Calculated properties

At the DFT-r2SCAN level, alpha-BaCu2Se2 (biaxially strained by +3% in the (001) plane, cell otherwise fixed) shows a strong-absorption onset (α = 10 μm⁻¹) of 2.063 eV, an optical reflectance for 589 nm light of 30.36 %, an index of refraction at 589 nm of 3.373, an Im(ñ) at 589 nm of 0.499, an index of refraction at 193 nm of 2.063 and an Im(ñ) at 193 nm of 1.998.
According to DFT-PBEsol, NaBrF2 [R-3m] (-3.6% biaxial strain in the (0001) plane, other dimensions held) has a strong-absorption onset (α = 10 μm⁻¹) of 5.014 eV, an optical reflectance for 589 nm light of 7.787 %, an index of refraction at 589 nm of 1.774, an Im(ñ) at 589 nm of 0.002, an index of refraction at 193 nm of 1.722 and an Im(ñ) at 193 nm of 2.379.
According to LAK, lithium orthoarsenate [P-43n, No. 218] has a strong-absorption onset (α = 10 μm⁻¹) of 6.005 eV, an optical reflectance for 589 nm light of 6.712 %, an index of refraction at 589 nm of 1.699, an Im(ñ) at 589 nm of 0.000, an index of refraction at 193 nm of 2.056 and an Im(ñ) at 193 nm of 0.264.
At the HSE06+D3 level, F6H8N2Ti [P-3m1, No. 164] shows a strong-absorption onset (α = 10 μm⁻¹) of 7.315 eV, an optical reflectance for 589 nm light of 3.901 %, an index of refraction at 589 nm of 1.492, an Im(ñ) at 589 nm of 0.000, an index of refraction at 193 nm of 1.700 and an Im(ñ) at 193 nm of 0.000.
According to DFT-PBEsol, CdI3 [C2, No. 5] (+2.4% (100) biaxial strain) has a strong-absorption onset (α = 10 μm⁻¹) of 2.182 eV, an optical reflectance for 589 nm light of 29.34 %, an index of refraction at 589 nm of 3.344, an Im(ñ) at 589 nm of 0.243, an index of refraction at 193 nm of 2.151 and an Im(ñ) at 193 nm of 1.175.
According to rev-vdW-DF2, selenious anhydride [Pmc21, No. 26] (-2% (010) biaxial strain) (remark: doubtful: it relaxed to a cell whose proportions differ from the given one's by over 8%) has a strong-absorption onset (α = 10 μm⁻¹) of 3.837 eV, an optical reflectance for 589 nm light of 16.88 %, an index of refraction at 589 nm of 2.395, an Im(ñ) at 589 nm of 0.000, an index of refraction at 193 nm of 1.791 and an Im(ñ) at 193 nm of 1.607. Experimentally, unstrained SeO2 (P42/mbc) has a refractive index of 1.76 (at 589 nm).
According to DFT-PBEsol, Cs2TiF2I4 [C2/m] (on the lattice of Cs2TiF2Br4) has a strong-absorption onset (α = 10 μm⁻¹) of 0.788 eV, an optical reflectance for 589 nm light of 14.89 %, an index of refraction at 589 nm of 2.241, an Im(ñ) at 589 nm of 0.166, an index of refraction at 193 nm of 2.140 and an Im(ñ) at 193 nm of 0.968.
At the B3PW91 level, alpha-vanadia shows a strong-absorption onset (α = 10 μm⁻¹) of 4.438 eV, an optical reflectance for 589 nm light of 15.27 %, an index of refraction at 589 nm of 2.283, an Im(ñ) at 589 nm of 0.000, an index of refraction at 193 nm of 2.346 and an Im(ñ) at 193 nm of 1.691. Experiment gives it a refractive index of 2.42.
At the DFT-PBEsol level, Cd2CuGaSe4 [Pmn21, No. 31] shows a strong-absorption onset (α = 10 μm⁻¹) of 1.901 eV, an optical reflectance for 589 nm light of 30.67 %, an index of refraction at 589 nm of 3.300, an index of refraction at 193 nm of 1.885 and an Im(ñ) at 193 nm of 2.057.
According to r²SCAN+D3(BJ), InBiSb2S3Te3 [Cm] (Cm order with 67% unlike pairs) has a strong-absorption onset (α = 10 μm⁻¹) of 1.007 eV, an optical reflectance for 589 nm light of 52.19 %, an index of refraction at 589 nm of 4.665, an Im(ñ) at 589 nm of 2.634, an index of refraction at 193 nm of 1.214 and an Im(ñ) at 193 nm of 1.614.
At the DFT-HSE06 level, Ga2HfMgN4 [P2/m, No. 10] shows a strong-absorption onset (α = 10 μm⁻¹) of 4.218 eV, an optical reflectance for 589 nm light of 20.76 %, an index of refraction at 589 nm of 2.674, an Im(ñ) at 589 nm of 0.000, an index of refraction at 193 nm of 2.848 and an Im(ñ) at 193 nm of 1.486.
According to sX-LDA, Cu2GeSSe2 [Cmc21, No. 36] has a strong-absorption onset (α = 10 μm⁻¹) of 1.726 eV, an optical reflectance for 589 nm light of 33.51 %, an index of refraction at 589 nm of 3.207, an Im(ñ) at 589 nm of 1.263, an index of refraction at 193 nm of 2.100 and an Im(ñ) at 193 nm of 1.373.